Simulation summary

When TlAgSe [No. 129] is calculated with DFT-r2SCAN, the me* is 0.17 mₑ.
When CaIr2Ge2 [Fmmm] is calculated with PET-OMAD-S (machine-learned potential), the volume per atom is 17.6 Å3/atom.
When Ga3AlPAs3 [Amm2] (-0.75% biaxial strain in the (001) plane) is calculated with DFT-HSE06, the lattice parameter a is 3.951 Å, the cell length b is 7.901 Å, the lattice parameter c is 11.33 Å, the mass density is 4.620 g/cm^3, the mean nearest-neighbor separation is 2.409 Å and the shortest Ga–neighbor distance in the first coordination shell is 2.386 Å.
When W2CSi [No. 25] is calculated with DFT-r2SCAN, the volume per atom is 13.1 Å3/atom.
When niobium metal [No. 70] is calculated with PBEsol+DMFT, the maximum PM-phase persistent d-shell moment is 0.096 μ_B, the maximum equal-time d-shell moment is 1.739 μ_B and the quasiparticle mass enhancement is 1.114.
When trizirconium tetranitride [No. 166] (+0.8% biaxial strain parallel to (0001)) is calculated with DFT-PBEsol, the calculated band gap Eg is 0.99 eV. Experimentally, unstrained Zr3N4 (cubic Th3P4 type, I-43d) has a band gap of 1.6 eV (direct; spectroscopy combined with theory, soft X-ray spectroscopy).
When Ge3Si5 [R3m] (+1.6% uniaxial strain along [0001]) is calculated with DFT (LDA) (remark: without LO-TO splitting), the highest phonon wavenumber at q = 0 (without LO–TO splitting) is 495 cm-1.
When Au6Cu [No. 123] is calculated with DFT-HSE06 (remark: without LO-TO splitting), the highest phonon wavenumber at q = 0 (without LO–TO splitting) is 152 cm-1.
When CdHgZn2Se4 [P3m1] (at 4 GPa) is calculated with DFT-r2SCAN, the volume per atom is 24.3 Å3/atom.
When LiIr [P-6m2] is calculated with SevenNet-l3i5 (machine-learned potential), the ΔHf is -0.26 eV per atom.
When Tl2BaSn2Te4 [C2/m] is calculated with optB88-vdW (remark: without LO-TO splitting), the highest phonon wavenumber at q = 0 (without LO–TO splitting) is 137 cm-1.
We ran DFT-r2SCAN on TiGeO4 [No. 88] and found that its lowest optical-branch frequency at the BZ center (negative for an imaginary mode) is 137.8 cm-1.
We ran DFT (LDA) on LaAgCuIn3 [No. 187] (remark: doubtful: it includes the strain energy of another functional's geometry) and found that its ΔHf is -0.27 eV per atom.
When Cd4SSeTe2 [P-42m] (+4.5% shear strain between [001] and [100]) is calculated with DFT-PBEsol, the strain energy per atom is 3.796 meV atom⁻¹ and the shear stress component is 0.900 GPa.
When TiTa2C2 [No. 71] is calculated with DFT (LDA), the volume per atom is 12.2 Å3/atom.
When ScInPbBr6 [No. 149] is calculated with DFT (LDA), the me* is 2.40 mₑ.
We ran LAK on CaScCu2Al2 [P-3m1] and found that its volume per atom is 19.7 Å3/atom.
We ran optB86b-vdW on Hf4Mo [No. 166] and found that its volume per atom is 20.2 Å3/atom.
When SrPt5 [P6/mmm] is calculated with CHGNet 0.3.0 (machine-learned potential), the lowest optical-branch frequency at the BZ center (negative for an imaginary mode) is 34.31 cm-1.
We ran SevenNet-0 (machine-learned potential) on BaSr3O4 [Pm-3m] (+1% biaxial strain in the (001) plane) and found that its lowest optical-branch frequency at the BZ center (negative for an imaginary mode) is 73.86 cm-1.
When D0a TiCu3 (-1% uniaxial deformation along [010]) is calculated with DFT-PBEsol (remark: without LO-TO splitting), the highest phonon wavenumber at q = 0 (without LO–TO splitting) is 279 cm-1.
We ran DFT-r2SCAN on Sr2YScPt4Zn2 [C222] and found that its mass density is 9.193 g/cm^3, its mean nearest-neighbor separation is 2.805 Å, its lattice parameter a is 6.031 Å, its cell length b is 12.11 Å, its lattice parameter c is 6.035 Å and its mean bond length at the Sc site for 8-fold coordination is 2.841 Å.
We ran DFT-r2SCAN on Ti5In [No. 189] (-1% biaxial strain parallel to (0001)) and found that its volume per atom is 17.6 Å3/atom.
When Ag2HgGeSSe3 [Cm] is calculated with r²SCAN+SOC (remark: doubtful: it includes the strain energy of another functional's geometry), the ΔHf is -0.27 eV per atom.